Calculated properties

RuO(OH)* dissociation to RuO2* + H* at the (10-11) surface of ruthenium; RPBE//rev-vdW-DF2 (remark: this method puts whole depositions too far uphill); energy of reaction with all species adsorbed separately: -0.21 eV
Si(110), with one H on each top Si atom, reaction SiH4 → SiH3* + H* (opening one of the surface's Si-Si bonds), 1.25 nm² cell; r2SCAN+rVV10 (remark: not checked against measurements); reaction energy with the products still adsorbed, referenced to the separated reactants: 0.90 eV
reaction CH3NCH2* + O* → CH3NCH* + OH* on the W(110) surface; optB88-vdW//rev-vdW-DF2 (remark: not checked against measurements); energy of reaction with all species adsorbed separately: 0.63 eV
reaction CH3CHC(O)CHCHCHC* + O* → CH3CHC(O)CCHCHC* + OH* on the Ir(111) surface; rev-vdW-DF2 (remark: not checked against measurements); energy of reaction with all species adsorbed separately: 0.48 eV